Benchmark for Rb3CrF6 (Fm-3m)

Lattice constant a. Calculations give 9.099 Å with DFT-HSE06 and 9.214 Å with PBE+U. Experiment gives 9.03 Å (cubic high-temperature form).